Simulation summary

We ran r2SCAN+rVV10, for its lowest face on Hf2Te (P4/nmm, No. 129) and found that its surface energy is 0.24 J/m² and its work function is 3.92 eV.

When K6OTe2 (P-3m1, No. 164) is calculated with r2SCAN+rVV10, for its lowest face, the surface energy is 0.27 J/m² and the ionisation energy of the face is 3.83 eV.

We ran r2SCAN, for its lowest face on CaAuGe (Pnma) and found that its surface energy is 0.77 J/m² and its work function is 2.95 eV.

When LiNO2·H2O (P21/c, No. 14) is calculated with r2SCAN+D4, for its lowest face, the surface energy is 0.22 J/m² and the ionisation energy of the face is 6.34 eV.

When W2As3 (C2/m, No. 12) is calculated with r2SCAN, for its lowest face, the surface energy is 0.70 J/m² and the work function is 5.22 eV.

When Ba2N (R-3m, No. 166) is calculated with r2SCAN+rVV10, for its lowest face, the surface energy is 0.38 J/m² and the work function is 2.44 eV.

When Y2Zn3 (Cmcm, No. 63) is calculated with r2SCAN+rVV10, for its lowest face, the surface energy is 1.06 J/m² and the work function is 3.01 eV.

When TaW (Cmmm, No. 65) is calculated with r2SCAN, for its lowest face, the surface energy is 2.95 J/m² and the work function is 4.87 eV.

We ran r2SCAN, for its lowest face on CaZr3O (Cmcm, No. 63) and found that its surface energy is 0.95 J/m² and its work function is 3.12 eV.

When Ti6BeTe2 (P-62m, No. 189) is calculated with r2SCAN, for its lowest face, the surface energy is 1.29 J/m² and the work function is 3.77 eV.

We ran r2SCAN, for its lowest face on Co4Ir3 (Immm, No. 71) and found that its surface energy is 2.09 J/m² and its work function is 5.14 eV.

We ran r2SCAN, for its lowest face on CsC8 (P6/mmm) and found that its surface energy is 0.21 J/m² and its work function is 2.86 eV.

We ran r2SCAN, for its lowest face on AuPb4 (Ccce) and found that its surface energy is 0.26 J/m² and its work function is 3.66 eV.

When Li2ScIn2 (I4/mmm, No. 139) is calculated with r2SCAN, for its lowest face, the surface energy is 0.44 J/m² and the work function is 2.75 eV.

When La2Bi (I4/mmm, No. 139) is calculated with r2SCAN+rVV10, for its lowest face, the surface energy is 0.77 J/m² and the work function is 2.44 eV.

We ran r2SCAN, for its lowest face on Y2Fe2Ga2C (C2/m, No. 12) and found that its surface energy is 1.26 J/m² and its work function is 3.47 eV.